Computed values

With r²SCAN-D4//ωB97X-D3(BJ), we obtain for gaseous BF2(NH2) (name: aminodifluoroborane) (remark: this method's mean absolute error is over its lab check's limit) a vertical IP of 11.26 eV.